Relaxed structures from a DFT study of CHC(C)N adsorbed on Co/Si-terminated CoSi2(110)

They can include metastable forms and reference structures, such as a clean host or a free molecule. Learned potentials proposed many of the starting structures, and made any amorphous part.

A slab (C3Co30HNSi60), relaxed in rev-vdW-DF2 with the first 54 atoms held:
95
Lattice="11.3475 0 0 -3.7825 10.6985 0 0 0 22.5" pbc="T T F"
Co 0 0 6
Si 6.935 0.446 6
Si 9.456 1.337 6
Co 5.043 1.783 6
Si 0.63 2.229 6
Si 3.152 3.12 6
Co -1.261 3.566 6
Si 5.674 4.012 6
Si 8.195 4.904 6
Co 3.783 5.349 6
Si -0.63 5.795 6
Si 1.891 6.687 6
Co -2.522 7.132 6
Si 4.413 7.578 6
Si 6.935 8.47 6
Co 2.522 8.915 6
Si -1.891 9.361 6
Si 0.63 10.253 6
Si 1.261 0.446 7.891
Co 8.195 0.892 7.891
Si 3.783 1.337 7.891
Si 6.304 2.229 7.891
Co 1.891 2.675 7.891
Si 8.826 3.12 7.891
Si 0 4.012 7.891
Co 6.935 4.458 7.891
Si 2.522 4.904 7.891
Si 5.043 5.795 7.891
Co 0.63 6.241 7.891
Si 7.565 6.687 7.891
Si -1.261 7.578 7.891
Co 5.674 8.024 7.891
Si 1.261 8.47 7.891
Si 3.782 9.361 7.891
Co -0.63 9.807 7.891
Si 6.304 10.253 7.891
Co 0 0 9.783
Si 6.935 0.446 9.783
Si 9.456 1.337 9.783
Co 5.043 1.783 9.783
Si 0.63 2.229 9.783
Si 3.152 3.12 9.783
Co -1.261 3.566 9.783
Si 5.674 4.012 9.783
Si 8.195 4.904 9.783
Co 3.783 5.349 9.783
Si -0.63 5.795 9.783
Si 1.891 6.687 9.783
Co -2.522 7.132 9.783
Si 4.413 7.578 9.783
Si 6.935 8.47 9.783
Co 2.522 8.915 9.783
Si -1.891 9.361 9.783
Si 0.63 10.253 9.783
Co 8.224 0.906 11.62
Co 6.908 4.458 11.609
Co 5.67 8.033 11.596
Si 1.258 0.423 11.676
Si 3.789 1.32 11.661
Si 6.318 2.229 11.669
Si 8.809 3.143 11.683
Si -0.035 4.013 11.715
Si 2.538 4.918 11.706
Si 5.032 5.808 11.689
Co 0.626 6.253 11.668
Si 7.55 6.684 11.686
Si -1.282 7.584 11.713
Si 1.275 8.481 11.708
Si 3.788 9.376 11.675
Co -0.628 9.799 11.66
Si 6.305 10.252 11.681
Co 1.875 2.668 11.754
Si 6.99 0.482 13.536
Co 5.088 1.778 13.511
Si -0.762 5.824 13.529
Si -1.925 9.349 13.519
Si 0.679 10.267 13.513
Co 7.536 10.664 13.53
Si 9.442 1.343 13.557
Si 0.591 2.151 13.637
Si 3.223 3.026 13.637
Co 9.99 3.637 13.603
Si 5.687 4.035 13.561
Si 8.077 4.894 13.575
Co 3.795 5.448 13.616
Si 1.961 6.786 13.569
Co 8.745 7.143 13.557
Si 4.476 7.63 13.555
Si 6.855 8.463 13.552
Co 2.577 8.968 13.552
C 2.563 4.434 14.606
N 0.719 5.896 14.556
C 1.196 4.627 14.812
C 0.224 3.504 14.873
H -0.213 3.244 15.848

A slab (C3Co30HNSi60), relaxed in rev-vdW-DF2 with the first 54 atoms held:
95
Lattice="11.3475 0 0 -3.7825 10.6985 0 0 0 22.5" pbc="T T F"
Co 0 0 6
Si 6.935 0.446 6
Si 9.456 1.337 6
Co 5.043 1.783 6
Si 0.63 2.229 6
Si 3.152 3.12 6
Co -1.261 3.566 6
Si 5.674 4.012 6
Si 8.195 4.904 6
Co 3.783 5.349 6
Si -0.63 5.795 6
Si 1.891 6.687 6
Co -2.522 7.132 6
Si 4.413 7.578 6
Si 6.935 8.47 6
Co 2.522 8.915 6
Si -1.891 9.361 6
Si 0.63 10.253 6
Si 1.261 0.446 7.891
Co 8.195 0.892 7.891
Si 3.783 1.337 7.891
Si 6.304 2.229 7.891
Co 1.891 2.675 7.891
Si 8.826 3.12 7.891
Si 0 4.012 7.891
Co 6.935 4.458 7.891
Si 2.522 4.904 7.891
Si 5.043 5.795 7.891
Co 0.63 6.241 7.891
Si 7.565 6.687 7.891
Si -1.261 7.578 7.891
Co 5.674 8.024 7.891
Si 1.261 8.47 7.891
Si 3.782 9.361 7.891
Co -0.63 9.807 7.891
Si 6.304 10.253 7.891
Co 0 0 9.783
Si 6.935 0.446 9.783
Si 9.456 1.337 9.783
Co 5.043 1.783 9.783
Si 0.63 2.229 9.783
Si 3.152 3.12 9.783
Co -1.261 3.566 9.783
Si 5.674 4.012 9.783
Si 8.195 4.904 9.783
Co 3.783 5.349 9.783
Si -0.63 5.795 9.783
Si 1.891 6.687 9.783
Co -2.522 7.132 9.783
Si 4.413 7.578 9.783
Si 6.935 8.47 9.783
Co 2.522 8.915 9.783
Si -1.891 9.361 9.783
Si 0.63 10.253 9.783
Co 1.845 2.723 11.585
Co 6.934 4.429 11.605
Co 0.661 6.288 11.595
Co -0.664 9.832 11.613
Si 1.256 0.491 11.68
Si 3.725 1.365 11.675
Si 6.282 2.212 11.726
Si 8.822 3.131 11.701
Si -0.007 4.083 11.668
Si 2.512 4.922 11.68
Si 5.054 5.748 11.674
Si 7.586 6.633 11.663
Si -1.245 7.595 11.689
Co 5.681 8.001 11.746
Si 1.231 8.511 11.669
Si 3.742 9.326 11.691
Si 6.348 10.255 11.656
Co 8.216 0.837 11.805
Co 4.848 1.959 13.546
Co -1.284 3.896 13.523
Co 3.79 5.207 13.532
Si 7.063 8.404 13.539
Co 0.025 0.125 13.554
Si 6.613 0.533 13.618
Si 9.616 1.683 13.592
Si 0.609 2.363 13.58
Si 2.864 3.1 13.64
Si 5.778 4.065 13.607
Si 8.015 4.889 13.625
Si 1.929 6.656 13.568
Co -2.445 7.014 13.552
Si 4.35 7.44 13.557
Co 2.408 8.973 13.569
Si -1.879 9.336 13.568
Si 0.49 10.294 13.599
Si -0.359 5.985 13.655
C 8.333 0.562 14.261
N 6.358 9.703 14.51
C 5.043 9.952 14.594
C 4.077 8.837 14.746
H 3.699 8.637 15.76

A slab (C3Co30HNSi60), relaxed in rev-vdW-DF2 with the first 54 atoms held:
95
Lattice="11.3475 0 0 -3.7825 10.6985 0 0 0 22.5" pbc="T T F"
Co 0 0 6
Si 6.935 0.446 6
Si 9.456 1.337 6
Co 5.043 1.783 6
Si 0.63 2.229 6
Si 3.152 3.12 6
Co -1.261 3.566 6
Si 5.674 4.012 6
Si 8.195 4.904 6
Co 3.783 5.349 6
Si -0.63 5.795 6
Si 1.891 6.687 6
Co -2.522 7.132 6
Si 4.413 7.578 6
Si 6.935 8.47 6
Co 2.522 8.915 6
Si -1.891 9.361 6
Si 0.63 10.253 6
Si 1.261 0.446 7.891
Co 8.195 0.892 7.891
Si 3.783 1.337 7.891
Si 6.304 2.229 7.891
Co 1.891 2.675 7.891
Si 8.826 3.12 7.891
Si 0 4.012 7.891
Co 6.935 4.458 7.891
Si 2.522 4.904 7.891
Si 5.043 5.795 7.891
Co 0.63 6.241 7.891
Si 7.565 6.687 7.891
Si -1.261 7.578 7.891
Co 5.674 8.024 7.891
Si 1.261 8.47 7.891
Si 3.782 9.361 7.891
Co -0.63 9.807 7.891
Si 6.304 10.253 7.891
Co 0 0 9.783
Si 6.935 0.446 9.783
Si 9.456 1.337 9.783
Co 5.043 1.783 9.783
Si 0.63 2.229 9.783
Si 3.152 3.12 9.783
Co -1.261 3.566 9.783
Si 5.674 4.012 9.783
Si 8.195 4.904 9.783
Co 3.783 5.349 9.783
Si -0.63 5.795 9.783
Si 1.891 6.687 9.783
Co -2.522 7.132 9.783
Si 4.413 7.578 9.783
Si 6.935 8.47 9.783
Co 2.522 8.915 9.783
Si -1.891 9.361 9.783
Si 0.63 10.253 9.783
Co 1.861 2.68 11.634
Co 0.615 6.243 11.604
Co -0.606 9.839 11.616
Si 1.261 0.451 11.683
Co 8.2 0.89 11.723
Si 3.783 1.371 11.699
Si 6.286 2.235 11.722
Si 8.842 3.129 11.705
Si -0.029 4.024 11.716
Co 6.941 4.45 11.675
Si 2.505 4.904 11.678
Si 5.032 5.781 11.709
Si 7.575 6.7 11.696
Si -1.25 7.609 11.662
Co 5.668 8.012 11.662
Si 1.252 8.466 11.669
Si 3.777 9.339 11.663
Si 6.317 10.23 11.658
Co 0.014 0.011 13.536
Si 8.229 5.068 13.546
Co 3.711 5.338 13.546
Co -2.458 7.238 13.525
Si 4.354 7.551 13.501
Si 6.971 8.498 13.5
Co 2.476 8.873 13.521
Si -1.835 9.44 13.544
Si 6.939 0.312 13.604
Si 9.49 1.264 13.616
Co 5.008 1.841 13.649
Si 0.637 2.238 13.559
Si 3.092 3.107 13.555
Co -1.27 3.635 13.629
Si 5.628 4.083 13.611
Si -0.598 5.831 13.552
Si 1.819 6.667 13.552
Si 0.612 10.267 13.551
C 6.611 1.821 14.621
N 8.923 2.562 14.702
C 7.588 2.804 14.841
C 7.114 4.231 14.842
H 6.952 4.703 15.821
